Calculations on Mo2GaC (space group C2/m) with MACE-MPA-0 (machine-learned potential) yield a minimum optical phonon frequency ω_min at the Γ point (imaginary modes negative) of 45.21 cm-1.
With DFT (PBEsol), we obtain for YHfSb (space group P4/nmm) a minimum optical phonon frequency ω_min at the Γ point (imaginary modes negative) of 87.66 cm-1.
Calculations on Mn2CoPt (space group P4/mmm) with DFT (PBEsol) yield a minimum optical phonon frequency ω_min at the Γ point (imaginary modes negative) of 135.2 cm-1.
With rigid-ion Morse (force field), we obtain for ZrGeO4 (space group I-4m2) (remark: doubtful: it relaxed to a cell whose proportions differ from the given one's by over 8%) a minimum optical phonon frequency ω_min at the Γ point (imaginary modes negative) of 162.8 cm-1.
Calculations on Ag3AlS4 (space group I-42m) with MACE-MPA-0 (machine-learned potential) yield a minimum optical phonon frequency ω_min at the Γ point (imaginary modes negative) of 45.21 cm-1.
With PET-OMat-S (machine-learned potential), we obtain for Zn7STe6 (space group I-4m2) a minimum optical phonon frequency ω_min at the Γ point (imaginary modes negative) of 32.29 cm-1.
Calculations on Ni3PdRu4Bi8 (space group P-3m1) with PET-OMat-S (machine-learned potential) yield a minimum optical phonon frequency ω_min at the Γ point (imaginary modes negative) of -25.41 cm-1.
Calculations on CoPd2Cu3Sn6 (space group P3m1) with MACE-MPA-0 (machine-learned potential) yield a minimum optical phonon frequency ω_min at the Γ point (imaginary modes negative) of 42.20 cm-1.
With PET-OMAD-S (machine-learned potential), we obtain for Au2Cu3 (space group Fdd2) a minimum optical phonon frequency ω_min at the Γ point (imaginary modes negative) of 23.62 cm-1.
Calculations on ordered In0.5Al0.5Sb (space group R3m) ((0001) in-plane biaxial strain of +2%, no out-of-plane cell relaxation) with PET-OMAD-S (machine-learned potential) yield a minimum optical phonon frequency ω_min at the Γ point (imaginary modes negative) of 46.07 cm-1.
Calculations on MgCd6S3Se4 (space group R3m) with PET-OMAD-S (machine-learned potential) yield a minimum optical phonon frequency ω_min at the Γ point (imaginary modes negative) of 32.52 cm-1.
Calculations on MnNi2Li (space group Fm-3m) with MACE-MPA-0 (machine-learned potential) yield a minimum optical phonon frequency ω_min at the Γ point (imaginary modes negative) of 170.2 cm-1.
With PET-MAD-S 1.6 (machine-learned potential), we obtain for InAlS3 (space group P63/mmc) a minimum optical phonon frequency ω_min at the Γ point (imaginary modes negative) of -70.54 cm-1.
Calculations on ludlockite PbFe4As10O22 (-1% (001) biaxial strain) with rVV10 (remark: not the ground state) yield a minimum optical phonon frequency ω_min at the Γ point (imaginary modes negative) of 36.23 cm-1.
Calculations on SrNi2Ga5 (space group Immm) with DFT (r2SCAN) yield a minimum optical phonon frequency ω_min at the Γ point (imaginary modes negative) of 50.01 cm-1.
Calculations on Sr3Al3Ge2NbO14 (space group P321) with MACE-MPA-0 (machine-learned potential) yield a minimum optical phonon frequency ω_min at the Γ point (imaginary modes negative) of 62.94 cm-1.